{"compound": "InGa₄As₂Sb₃", "space_group": "I4̄m2", "system": "tin atom occupying an antimony lattice site (next to 4 Ga), 1/15 substitution", "method": "r²SCAN", "unit-cell edge length a [angstrom]": 4.255, "cell parameter along the c axis [angstrom]": 30.36, "⟨dNN⟩ (dopant site, 4-fold coordination) [angstrom]": 2.589, "ΔV/V (per-atom volumes) [%]": 0.021}
{"compound": "CsScHgF₆", "space_group": "P312", "method": "r²SCAN", "unit-cell edge length a [angstrom]": 5.933, "cell parameter along the c axis [angstrom]": 6.204}
{"compound": "Pd₂In₃", "space_group": "P3̄m1", "system": "lead atom occupying an indium lattice site (6-fold site), 1/18 substitution", "method": "r²SCAN", "unit-cell edge length a [angstrom]": 4.569, "cell parameter along the c axis [angstrom]": 5.573, "⟨dNN⟩ (dopant site, 6-fold coordination) [angstrom]": 2.816, "ΔV/V (per-atom volumes) [%]": 0.922}
{"compound": "Ga₈TeSe₃S₄", "space_group": "Pm", "method": "r2SCAN+D3(BJ)", "unit-cell edge length a [angstrom]": 6.412, "lattice parameter b [angstrom]": 3.713, "cell parameter along the c axis [angstrom]": 15.95}